DFT results

| crystal | space group | theory | bulk modulus B [GPa] |
|---|---|---|---|
| Sr6MgW4O18 | P1 | r²SCAN+U | 88 |